DFT results

Crystal  Space group  System  Functional  Remark  Result  observed
MgZnSi2N4  Pc  -  PBE  -  calculated widest gap near the Fermi level 3.690 eV; calculated gap between filled and empty levels 3.690 eV  -
GaIn3Se4  Pm, No. 6  two-dimensional crystal, layer number N = 1  PBE+D3(BJ)  -  cleavage energy 0.31 J/m²  -
Al2NP(11-20) slab  P3m1, No. 156  t_film = 7.0 Å  HSE06  -  ionization potential 5.83 eV  -
Si2N2O  Cmc21  neutral Si vacancy, 30-atom cell  AM05  -  net spin moment of the cell 4 μB; largest spin moment on one atom 0.873 μB  -
C2NbV  R-3m, No. 166  -  PBE  -  volume 10.2 Å³ per atom  -
O3-CrKS2  -  -  r2SCAN  -  net moment 0.75 μB per atom  -
Bi5SbNi6  R32  -  PBE  doubtful: it includes the strain energy of another functional's geometry  energy of formation -0.05 eV per atom  -
C2Hf2N3NbTi2  Imm2, No. 44  -  SevenNet-0 (machine-learned potential)  -  shear modulus (Hill average) 130.2 GPa; Young's modulus (Hill average) 337.8 GPa; highest zone-centre vibration of the computed cell 620.9 cm⁻¹; energy of mixing from Hf2Ti2NbN5 and Hf2Ti2NbC5 in the Imm2 structure -62.47 meV/atom; Poisson's ratio (Hill average) 0.297; longitudinal speed of sound in a polycrystal 7.000 km/s  -
GeHfO8SiSn  Pm, No. 6  -  GW (G₀W₀@PBE)  -  calculated band gap 3.90 eV  -
Mg4O5Zn  R-3m, No. 166  Cu replacing Zn (Cu(Zn)), 1 out of 4  PBE  -  net spin moment of the cell 1 μB; largest spin moment on one atom 0.613 μB  -
CuPt-ordered AsGa2P  -  neutral As vacancy (V(As)), calculated in a cell of 28 atoms  PBEsol  -  mean outward shift of the defect site's first shell of neighbours -0.257 Å; largest shift of a host atom 0.488 Å  -
AgAuNa2SeTe  Pmm2, No. 25  -  r2SCAN  -  volume 23.5 Å³ per atom  -
NbO8TaY2  C2, No. 5  neutral O vacancy (V(O)) (site 1 of 4), 24-atom cell, chemical potentials of the pure elements  LDA  doubtful: it includes the strain energy of another functional's geometry  defect formation energy 6.55 eV  -
GeHfO8PbSi  P-1, No. 2  -  r2SCAN  -  mean distance from Pb to its 6 nearest neighbours 2.149 Å  -
H2NiO2  P-3m1, No. 164  Cu replacing Ni (Cu(Ni)), 1 out of 9  rev-vdW-DF2  -  lattice constant a 3.150 Å; lattice constant c 4.442 Å; mean distance from the doped site to its 6 nearest neighbours 2.113 Å; change in volume per atom 0.385 %  -
WMo4  Fmmm  -  PBEsol  -  lattice constant a 3.137 Å; lattice constant b 4.440 Å; lattice constant c 22.15 Å; density 12.22 g/cm³; mean distance to the nearest neighbour 2.711 Å; shortest distance between two atoms 2.708 Å  -
orthorhombic perovskite NaO3Sb(100) slab  -  t_film = 11.0 Å  HSE06@PBE  -  ionization potential 7.56 eV  -
NiAl7  P-6m2  -  r2SCAN  -  density of states within about 0.2 eV of the Fermi level 0.360 states/eV per atom  -
HgMg2O4Zn  P4/mmm, No. 123  neutral antisite Zn on the Mg sublattice (Zn(Mg)), 32-atom cell, chemical potentials of the pure elements  r2SCAN  -  defect formation energy 2.82 eV  -
CoFe3(010) slab  Cmmm, No. 65  t_film = 7.9 Å  PBEsol  doubtful  density of states within about 0.2 eV of the Fermi level 0.884 states/eV per atom; spin polarisation near the Fermi level -44.64 %  -
Sr2Cl2BrI  R3m  (11-20) surface, 9.6 Å film  PBE+D3  -  electron affinity 2.84 eV  -
GaP(110) slab  -  t_film = 3.9 Å  HSE06@PBE  -  calculated smallest direct gap 2.824 eV  bulk GaP (F-43m): smallest direct gap = 2.78 eV (298 K, at zone centre)
AlN2Sc(10-10) slab  R-3m, No. 166  t_film = 5.3 Å  HSE06  -  ionization potential 5.03 eV  -
GeRu4Si3  R3, No. 146  neutral Ru vacancy (V(Ru)) (next to 1 Ge, 6 Ru and 6 Si), calculated in a cell of 32 atoms  PBEsol  -  mean outward shift of the defect site's first shell of neighbours -0.058 Å; largest shift of a host atom 0.193 Å  -
FeNi3Pd3V  P-4m2, No. 115  -  PBEsol  -  lattice constant a 3.682 Å; lattice constant c 7.366 Å; density 10.01 g/cm³; mean distance to the nearest neighbour 2.572 Å; mean distance from Fe to its 12 nearest neighbours 2.576 Å  -
AlGaIn2P4  Cm, No. 8  -  r2SCAN+D4  -  energy of formation -0.48 eV per atom  -
FeNi(10-10) slab  R-3m, No. 166  t_film = 5.0 Å  PBEsol  -  work function 4.68 eV  -
In3Se2S  Cm  sheet, 2 layers  HSE06@PBE  -  ionization potential 6.15 eV  -
Mg2AsI  R3m  (11-20) surface, 4.4 Å film  LDA  doubtful: it includes the strain energy of another functional's geometry  surface energy 0.35 J/m²  -
AsGaIn2Sb2  Cm, No. 8  -  r2SCAN+D4  doubtful: it includes the strain energy of another functional's geometry  energy of formation -0.25 eV per atom  -
GeLi4S6Si  Cm, No. 8  neutral Li vacancy (V(Li)) (site 1 of 2), calculated in a cell of 36 atoms  PBE  -  net spin moment of the cell 1 μB; largest spin moment on one atom 0.208 μB  -
S5Se3W4  Cm, No. 8  neutral Se vacancy (V(Se)) (site 2 of 3), calculated in a cell of 24 atoms  GFN1-xTB (tight binding)  doubtful: it relaxed to a cell whose proportions differ from the given one's by over 8%  calculated widest gap near the Fermi level 0.252 eV; calculated gap between filled and empty levels 0.252 eV  -